DFT results

1. AlAs (F-43m) with Mg replacing 3.12% of the Al atoms (6.8×10²⁰ cm⁻³), periodic dopants in charge state q = 0, undoped lattice parameters from r2SCAN: DFT (r2SCAN) (remark: not checked against measurements) mean stress-free linear lattice strain 0.162 %, linear lattice dilation per unit dopant density 2.38 Å^3, calculated bandgap variation arising from impurity-induced lattice strain alone 0.007 eV
2. silicon-doped anatase TiO2 (I41/amd), 3.12% Ti-site substitution, 9.1×10²⁰ cm⁻³, periodic dopants in charge state q = 0, undoped lattice parameters from r2SCAN: DFT (r2SCAN) (remark: not checked against measurements) mean stress-free linear lattice strain -0.264 %, c-axis lattice strain upon cell relaxation -0.283 %, eigenstrain perpendicular to the c axis -0.255 %, linear lattice dilation per unit dopant density -2.89 Å^3, calculated bandgap variation arising from impurity-induced lattice strain alone 0.009 eV
3. 2H-MoSe2 (P63/mmc) with S on 2.08% of the Se sites (6.7×10²⁰ cm⁻³), bulk layered crystal, periodic array of neutral dopants, at the undoped r2SCAN+rVV10 lattice: r2SCAN+rVV10 (remark: not checked against measurements) mean stress-free linear lattice strain -0.079 %, c-axis lattice strain upon cell relaxation -0.057 %, eigenstrain perpendicular to the c axis -0.090 %, linear lattice dilation per unit dopant density -1.17 Å^3, calculated bandgap variation arising from impurity-induced lattice strain alone -0.001 eV
4. Ge (Fd-3m) with S on 3.12% of the Ge sites (1.4×10²¹ cm⁻³), periodic array of neutral dopants, at the undoped r2SCAN lattice: DFT (r2SCAN) mean stress-free linear lattice strain 0.289 %, linear lattice dilation per unit dopant density 2.11 Å^3
5. P-3m1 HfS2 doped with 3.1×10^20 cm^-3 V on Hf sites (2.08% substitution), layered bulk, ordered array of neutral dopants, undoped r2SCAN+rVV10 cell: r2SCAN+rVV10 (remark: not checked against measurements) mean stress-free linear lattice strain -0.128 %, c-axis lattice strain upon cell relaxation -0.077 %, eigenstrain perpendicular to the c axis -0.153 %, linear lattice dilation per unit dopant density -4.12 Å^3, calculated bandgap variation arising from impurity-induced lattice strain alone -0.014 eV
6. InP (F-43m) with Sb replacing 3.12% of the P atoms (6.1×10²⁰ cm⁻³), ordered array of charge-neutral dopants, undoped lattice constants from r2SCAN+rVV10: DFT (r2SCAN) (remark: not checked against measurements) mean stress-free linear lattice strain 0.329 %, linear lattice dilation per unit dopant density 5.37 Å^3, calculated bandgap variation arising from impurity-induced lattice strain alone -0.058 eV
7. GaN (P63mc) at a doping level of 2.7×10²¹ cm⁻³ (6.25% substitution of Ga by Al), periodic dopants in charge state q = 0, undoped lattice parameters from r2SCAN: DFT (r2SCAN) (remark: not checked against measurements) mean stress-free linear lattice strain -0.192 %, c-axis lattice strain upon cell relaxation -0.230 %, eigenstrain perpendicular to the c axis -0.174 %, linear lattice dilation per unit dopant density -0.70 Å^3, calculated bandgap variation arising from impurity-induced lattice strain alone 0.041 eV
8. P6_3mc InN with a substitutional S_N concentration of 4.5×10²⁰ cm⁻³ (1.39% of N sites), periodic dopants in charge state q = 0, undoped lattice parameters from r2SCAN: DFT (r2SCAN) (remark: not checked against measurements) mean stress-free linear lattice strain 0.269 %, c-axis lattice strain upon cell relaxation 0.327 %, eigenstrain perpendicular to the c axis 0.240 %, linear lattice dilation per unit dopant density 6.04 Å^3
9. InP (F-43m) with Tl replacing 3.12% of the In atoms (6.1×10²⁰ cm⁻³), ordered array of charge-neutral dopants, undoped lattice constants from r2SCAN+rVV10: DFT (r2SCAN) (remark: not checked against measurements) mean stress-free linear lattice strain 0.064 %, linear lattice dilation per unit dopant density 1.05 Å^3, calculated bandgap variation arising from impurity-induced lattice strain alone -0.011 eV
10. chlorine-doped 2H-MoS2 (P63/mmc) at a doping level of 5.8×10²⁰ atoms/cm³ (1.56% S-site substitution), bulk layered crystal, periodic array of neutral dopants, at the undoped r2SCAN+rVV10 lattice, site symmetry m: r2SCAN+rVV10 (remark: not checked against measurements; another form is close in energy, and other methods may prefer it) mean stress-free linear lattice strain 0.059 %, c-axis lattice strain upon cell relaxation 0.068 %, eigenstrain perpendicular to the c axis 0.055 %, linear lattice dilation per unit dopant density 1.03 Å^3, calculated bandgap variation arising from impurity-induced lattice strain alone 0.003 eV
11. AlAs (F-43m) with Zn replacing 3.12% of the Al atoms (6.8×10²⁰ cm⁻³), periodic dopants in charge state q = 0, undoped lattice parameters from r2SCAN: DFT (r2SCAN) (remark: not checked against measurements) mean stress-free linear lattice strain -0.009 %, linear lattice dilation per unit dopant density -0.14 Å^3, calculated bandgap variation arising from impurity-induced lattice strain alone 0.000 eV
12. Zn-site-doped InGaZnO4 (R3m, W/(W + Zn) = 4 at.%, N_W = 4.9×10²⁰ cm⁻³), fixed cell of the undoped crystal (r2SCAN), separate Ga and Zn layers, periodic neutral dopants, 3m site: DFT (r2SCAN) (remark: not checked against measurements) mean stress-free linear lattice strain 0.236 %, c-axis lattice strain upon cell relaxation 0.303 %, eigenstrain perpendicular to the c axis 0.202 %, linear lattice dilation per unit dopant density 4.80 Å^3, calculated bandgap variation arising from impurity-induced lattice strain alone -0.029 eV